Relaxed structures from a DFT study of atomic H adsorbed on Si-terminated IrSi(011) (axes b < a < c) precovered with 5.1 OH per nm²

They can include metastable forms and reference structures, such as a clean host or a free molecule. Learned potentials proposed many of the starting structures, and made any amorphous part.

A slab (H9Ir48O8Si48), relaxed in rev-vdW-DF2 with the first 48 atoms held:
113
Lattice="13.176 0 0 -5.5698 11.9409 0 0 0 22.5" pbc="T T F"
Si 6.923 2.416 6
Si -0.296 2.818 6
Si 2.237 5.401 6
Si 8.194 5.803 6
Si -2.449 8.386 6
Si 3.507 8.788 6
Si 6.04 11.371 6
Si -1.179 11.774 6
Ir 0.398 0.6 6.788
Ir 4.62 2.107 6.788
Ir 8.888 3.585 6.788
Ir -0.066 5.092 6.788
Ir 4.201 6.571 6.788
Ir 8.423 8.078 6.788
Ir -0.485 9.556 6.788
Ir 3.737 11.063 6.788
Ir 6.696 0.194 7.05
Ir 10.963 1.672 7.05
Ir 2.009 3.179 7.05
Ir 6.277 4.657 7.05
Ir -2.677 6.164 7.05
Ir 1.59 7.643 7.05
Ir 5.812 9.15 7.05
Ir -3.096 10.628 7.05
Si 2.703 0.961 7.837
Si 8.66 1.364 7.837
Si 11.193 3.947 7.837
Si 3.973 4.349 7.837
Si 6.506 6.932 7.837
Si -0.713 7.334 7.837
Si 1.82 9.917 7.837
Si 7.777 10.319 7.837
Si 12.434 0.724 8.916
Si 5.215 1.126 8.916
Si 7.747 3.709 8.916
Si 0.528 4.111 8.916
Si 3.061 6.694 8.916
Si 9.018 7.096 8.916
Si -1.625 9.68 8.916
Si 4.331 10.082 8.916
Ir 10.131 0.415 9.704
Ir 1.222 1.894 9.704
Ir 5.444 3.401 9.704
Ir 9.712 4.879 9.704
Ir 0.758 6.386 9.704
Ir 5.025 7.864 9.704
Ir -3.929 9.371 9.704
Ir 0.339 10.849 9.704
Ir 7.505 1.499 9.883
Ir -1.374 2.954 9.876
Ir 2.816 4.486 9.875
Ir 7.115 5.939 9.882
Ir -1.864 7.468 9.884
Ir 2.428 8.928 9.881
Ir 6.619 10.451 9.874
Ir -2.264 11.916 9.927
Si 3.501 2.28 10.686
Si 9.506 2.64 10.695
Si -1.178 5.246 10.693
Si 4.815 5.627 10.701
Si 7.308 8.236 10.683
Si 0.132 8.608 10.701
Si 2.622 11.223 10.699
Si -4.575 11.61 10.686
Si 0.113 2.075 11.918
Si 6.079 2.471 11.926
Si 8.602 5.047 11.922
Si 1.391 5.459 11.926
Si 3.911 8.039 11.925
Si -3.292 8.412 11.898
Si -0.757 11.017 11.908
Si 5.197 11.429 11.927
Ir 6.839 0.24 12.482
Ir 10.95 1.82 12.476
Ir 2.154 3.232 12.472
Ir 6.256 4.799 12.48
Ir -2.532 6.198 12.472
Ir 1.573 7.788 12.483
Ir 5.951 9.193 12.455
Ir -3.078 10.7 12.573
Ir 4.149 1.283 12.675
Ir 8.352 2.811 12.707
Ir -0.532 4.276 12.707
Ir 3.664 5.801 12.713
Ir 7.949 7.25 12.685
Ir -1.008 8.772 12.718
Ir 3.273 10.248 12.706
Ir 7.476 11.768 12.699
Si 9.045 0.599 13.589
Si 1.84 1.01 13.566
Si 4.354 3.576 13.584
Si 10.343 3.964 13.592
Si -0.328 6.561 13.595
Si 5.658 6.958 13.581
Si 8.134 9.532 13.583
Si 0.979 9.939 13.593
H -2.745 10.555 14.13
O 9.171 0.663 15.248
O 1.855 1.163 15.224
O 4.475 3.615 15.243
O 10.353 4.107 15.25
O 5.684 7.132 15.238
O 8.207 9.573 15.246
O -0.211 6.624 15.254
O 0.98 10.087 15.251
H 1.384 0.461 15.708
H 3.954 2.927 15.698
H 9.936 3.362 15.722
H -0.726 5.938 15.72
H 5.28 6.396 15.733
H 7.599 8.939 15.673
H 0.585 9.33 15.723
H 3.089 11.918 15.717

A slab (H9Ir48O8Si48), relaxed in rev-vdW-DF2 with the first 48 atoms held:
113
Lattice="13.176 0 0 -5.5698 11.9409 0 0 0 22.5" pbc="T T F"
Si 6.923 2.416 6
Si -0.296 2.818 6
Si 2.237 5.401 6
Si 8.194 5.803 6
Si -2.449 8.386 6
Si 3.507 8.788 6
Si 6.04 11.371 6
Si -1.179 11.774 6
Ir 0.398 0.6 6.788
Ir 4.62 2.107 6.788
Ir 8.888 3.585 6.788
Ir -0.066 5.092 6.788
Ir 4.201 6.571 6.788
Ir 8.423 8.078 6.788
Ir -0.485 9.556 6.788
Ir 3.737 11.063 6.788
Ir 6.696 0.194 7.05
Ir 10.963 1.672 7.05
Ir 2.009 3.179 7.05
Ir 6.277 4.657 7.05
Ir -2.677 6.164 7.05
Ir 1.59 7.643 7.05
Ir 5.812 9.15 7.05
Ir -3.096 10.628 7.05
Si 2.703 0.961 7.837
Si 8.66 1.364 7.837
Si 11.193 3.947 7.837
Si 3.973 4.349 7.837
Si 6.506 6.932 7.837
Si -0.713 7.334 7.837
Si 1.82 9.917 7.837
Si 7.777 10.319 7.837
Si 12.434 0.724 8.916
Si 5.215 1.126 8.916
Si 7.747 3.709 8.916
Si 0.528 4.111 8.916
Si 3.061 6.694 8.916
Si 9.018 7.096 8.916
Si -1.625 9.68 8.916
Si 4.331 10.082 8.916
Ir 10.131 0.415 9.704
Ir 1.222 1.894 9.704
Ir 5.444 3.401 9.704
Ir 9.712 4.879 9.704
Ir 0.758 6.386 9.704
Ir 5.025 7.864 9.704
Ir -3.929 9.371 9.704
Ir 0.339 10.849 9.704
Ir 7.506 1.497 9.881
Ir -1.372 2.957 9.882
Ir 2.817 4.482 9.883
Ir 7.116 5.939 9.872
Ir -1.87 7.467 9.876
Ir 2.429 8.931 9.884
Ir 6.627 10.449 9.925
Ir -2.253 11.912 9.875
Si 3.505 2.264 10.699
Si 9.505 2.642 10.696
Si -1.185 5.253 10.694
Si 4.817 5.626 10.681
Si 7.327 8.224 10.685
Si 0.126 8.612 10.691
Si 2.616 11.222 10.699
Si -4.541 11.598 10.684
Si 0.112 2.078 11.925
Si 6.071 2.465 11.927
Si 8.604 5.063 11.927
Si 1.38 5.453 11.925
Si 3.889 8.034 11.901
Si -3.298 8.445 11.921
Si -0.768 11.03 11.927
Si 5.175 11.436 11.908
Ir 6.262 4.799 12.448
Ir 6.832 0.242 12.479
Ir 10.948 1.822 12.478
Ir 2.144 3.224 12.476
Ir -2.541 6.218 12.471
Ir 1.563 7.788 12.471
Ir -3.108 10.78 12.472
Ir 5.868 9.202 12.568
Ir 4.145 1.296 12.712
Ir 8.349 2.817 12.703
Ir -0.546 4.282 12.707
Ir 3.658 5.788 12.687
Ir 7.94 7.273 12.702
Ir -1.025 8.784 12.704
Ir 3.245 10.259 12.718
Ir 7.46 11.765 12.672
Si 9.031 0.603 13.593
Si 1.836 0.974 13.582
Si 4.351 3.581 13.587
Si 10.33 3.966 13.589
Si -0.342 6.564 13.594
Si 5.639 6.913 13.585
Si 8.18 9.553 13.569
Si 0.951 9.934 13.595
H 5.595 9.473 14.12
O 1.736 1.008 15.242
O 4.45 3.565 15.244
O 10.253 4.018 15.249
O 5.583 6.876 15.249
O 8.249 9.523 15.229
O 9.125 0.555 15.252
O -0.27 6.519 15.253
O 0.871 9.973 15.255
H 4.834 4.372 15.638
H -4.532 10.317 15.635
H 9.511 1.349 15.667
H 2.27 1.699 15.676
H 10.812 4.699 15.667
H 0.112 7.313 15.672
H 6.15 7.523 15.707
H 1.409 10.668 15.679

A slab (H9Ir48O8Si48), relaxed in rev-vdW-DF2 with the first 48 atoms held:
113
Lattice="13.176 0 0 -5.5698 11.9409 0 0 0 22.5" pbc="T T F"
Si 6.923 2.416 6
Si -0.296 2.818 6
Si 2.237 5.401 6
Si 8.194 5.803 6
Si -2.449 8.386 6
Si 3.507 8.788 6
Si 6.04 11.371 6
Si -1.179 11.774 6
Ir 0.398 0.6 6.788
Ir 4.62 2.107 6.788
Ir 8.888 3.585 6.788
Ir -0.066 5.092 6.788
Ir 4.201 6.571 6.788
Ir 8.423 8.078 6.788
Ir -0.485 9.556 6.788
Ir 3.737 11.063 6.788
Ir 6.696 0.194 7.05
Ir 10.963 1.672 7.05
Ir 2.009 3.179 7.05
Ir 6.277 4.657 7.05
Ir -2.677 6.164 7.05
Ir 1.59 7.643 7.05
Ir 5.812 9.15 7.05
Ir -3.096 10.628 7.05
Si 2.703 0.961 7.837
Si 8.66 1.364 7.837
Si 11.193 3.947 7.837
Si 3.973 4.349 7.837
Si 6.506 6.932 7.837
Si -0.713 7.334 7.837
Si 1.82 9.917 7.837
Si 7.777 10.319 7.837
Si 12.434 0.724 8.916
Si 5.215 1.126 8.916
Si 7.747 3.709 8.916
Si 0.528 4.111 8.916
Si 3.061 6.694 8.916
Si 9.018 7.096 8.916
Si -1.625 9.68 8.916
Si 4.331 10.082 8.916
Ir 10.131 0.415 9.704
Ir 1.222 1.894 9.704
Ir 5.444 3.401 9.704
Ir 9.712 4.879 9.704
Ir 0.758 6.386 9.704
Ir 5.025 7.864 9.704
Ir -3.929 9.371 9.704
Ir 0.339 10.849 9.704
Ir 7.506 1.5 9.882
Ir -1.374 2.953 9.877
Ir 2.818 4.489 9.872
Ir 7.113 5.936 9.882
Ir -1.863 7.47 9.883
Ir 2.428 8.926 9.881
Ir 6.619 10.453 9.868
Ir -2.268 11.91 9.929
Si 3.499 2.28 10.672
Si 9.506 2.638 10.697
Si -1.179 5.247 10.688
Si 4.816 5.625 10.707
Si 7.31 8.236 10.675
Si 0.132 8.607 10.703
Si 2.622 11.223 10.692
Si -4.579 11.609 10.698
Si 0.118 2.076 11.923
Si 6.077 2.466 11.924
Si 8.597 5.04 11.924
Si 1.389 5.467 11.929
Si 3.916 8.041 11.924
Si -3.298 8.417 11.902
Si -0.763 11.011 11.91
Si 5.202 11.438 11.929
Ir 5.956 9.207 12.435
Ir 6.836 0.237 12.474
Ir 10.954 1.824 12.478
Ir 2.158 3.243 12.458
Ir 6.253 4.789 12.493
Ir -2.541 6.199 12.461
Ir 1.579 7.791 12.488
Ir -3.084 10.698 12.594
Ir 4.138 1.275 12.653
Ir 8.352 2.804 12.712
Ir -0.538 4.281 12.702
Ir 3.664 5.808 12.725
Ir 7.94 7.241 12.676
Ir -1.01 8.768 12.721
Ir 3.273 10.252 12.698
Ir 7.485 11.777 12.719
Si 9.041 0.589 13.589
Si 1.844 1.015 13.584
Si 4.35 3.563 13.568
Si 10.335 3.961 13.594
Si -0.337 6.553 13.594
Si 5.662 6.958 13.573
Si 8.134 9.523 13.592
Si 0.974 9.933 13.593
H -2.774 10.569 14.156
O 9.113 0.533 15.249
O 1.809 1.163 15.23
O 4.391 3.433 15.233
O 5.666 7.206 15.228
O 8.184 9.485 15.245
O 10.264 4.023 15.253
O -0.275 6.499 15.255
O 0.905 9.991 15.253
H 2.409 1.843 15.59
H 7.535 8.87 15.637
H 9.538 1.302 15.672
H 5.102 3.923 15.679
H 10.836 4.698 15.663
H 4.829 7.022 15.689
H 0.057 7.312 15.68
H 1.437 10.7 15.663
